Calculations on cubic LuYAu2 in Fm-3m with GGA-PBEsol yield a net spin moment of 0.00 μ_B/atom.

Calculations on tetragonal Cu2CoSiS4 in I-42m with r²SCAN yield a theoretical smallest valence-to-conduction band separation at the same k-point of 0.85 eV.

With r²SCAN+D4, we obtain for monoclinic Hg2AsOF5 in Pm a net spin moment of 0.00 μ_B/atom.

Calculations on InSb (indium monoantimonide) (wavelength: 270, thickness: 10) with r²SCAN (remark: only rough, in a semimetal) yield an intermediate-to-maximum principal plasma frequency ratio of 1.

With a calculation of effective masses (r²SCAN on HSE06's structure, without spin-orbit coupling), we obtain for orthorhombic CsYZnSe3 in Cmcm a smallest principal effective mass of holes of 0.30 m0, a highest hole effective mass in any crystal direction of 6.59 m0, an energy separation to the next band at the valence band maximum of 0.10 eV, a smallest splitting between the lowest and next conduction bands near the conduction band minimum of 0.25 eV and a minimum VB1–VB2 splitting over states near the VBM of 0.04 eV.

Calculations on CsPbSn4 in P6/mmm with r²SCAN+rVV10 yield a ρ of 6.66 g/cm^3, an energy relative to the most stable decomposition products of 93 meV per atom, a cohesive energy of 3.08 eV atom⁻¹ and a density of states at the Fermi level of 0.38 per eV per atom.

Calculations on hexagonal LiCoAs in P-62m with r²SCAN yield a V/N of 13.2 Å³ per atom.

Calculations on tetragonal K2BaSiTe4 in I-42m with r²SCAN+rVV10 yield a ΔEf of -1.10 eV atom⁻¹.

Calculations on Y2MgGa2 in P4/mbm with r²SCAN yield a visible light transmittance of a film 10 nm thick of 30 % and a reflectance contrast between polarisations at 800 nm of 18 points.

With GGA-PBEsol, we obtain for tetragonal BaRh2C in P4/mmm an Allen–Dynes logarithmic average frequency of 16.1 meV, a London magnetic penetration depth of the defect-free crystal of 68 nm, a clean-limit coherence length of 936 nm and an electron–phonon coupling constant times mean square phonon energy of 435 meV².

Calculations on tetragonal Ag2HgI4 (silver mercuric iodide) in P-4m2 with r²SCAN+rVV10 yield a ΔEf of -0.29 eV atom⁻¹.

Calculations on tetragonal AcHS in P4/nmm with r²SCAN yield a ρ of 7.09 g/cm^3, an energy relative to the most stable decomposition products of 34 meV per atom and a cohesive energy of 4.75 eV atom⁻¹.